{"formula": "tetragonal NbAl₃", "sg": "I4/mmm", "case": "Sn diffusion via vacancies, on the Al sublattice, in a pair with one Al vacancy", "xc": "optB86b-vdW on r2SCAN geometries", "remark": "not checked against measurements", "vacancy–solute binding energy, positive for attraction [eV]": 0.40}
{"formula": "cubic IrAl", "sg": "Pm3̄m", "case": "Cu diffusion via vacancies, on the Al sublattice, in a pair with one Al vacancy", "xc": "r²SCAN", "remark": "not checked against measurements; the ideal crystal is unstable in this method; may not be converged with the cell's size", "vacancy–solute binding energy, positive for attraction [eV]": -0.27}
{"formula": "Ru2Al3", "sg": "I4/mmm", "case": "Ag migration by the vacancy mechanism, on Al's site, paired with a vacancy of Al", "xc": "optB86b-vdW on r2SCAN geometries", "remark": "not checked against measurements", "vacancy–solute binding energy, positive for attraction [eV]": 0.18}
{"formula": "AuAl2", "sg": "Fm-3m", "case": "W migration by the vacancy mechanism, on Al's site, paired with a vacancy of Al", "xc": "PBEsol on r2SCAN geometries", "remark": "not checked against measurements", "vacancy–solute binding energy, positive for attraction [eV]": 0.88}